Simulation summary

According to r²SCAN, orthorhombic B2MoO6 [Pnma, orthorhombic] has an energy above competing phases of 41 meV/atom.

At the r²SCAN level, orthorhombic CoPPt [Pnma, orthorhombic] (remark: with spin-orbit coupling) shows an energy above competing phases of 81 meV/atom.

According to r²SCAN, CsTa26S4 [P4/mmm] (remark: with spin-orbit coupling) has an energy above competing phases of 33 meV/atom.

At the r²SCAN level, monoclinic Hf7Li8N12 [C2/m, monoclinic] shows an energy above competing phases of 21 meV/atom.